DFT results

orthorhombic C₄NNb₄Ta in #38 | GGA-PBE | mean distance from C to its 6 nearest neighbours: 2.264 Å
orthorhombic C₃N₂Nb₄Ta in #38 | GGA-PBE | mean distance from C to its 6 nearest neighbours: 2.253 Å
orthorhombic C₃N₃Nb₈ in #21 | DFT-LDA | mean distance from C to its 6 nearest neighbours: 2.178 Å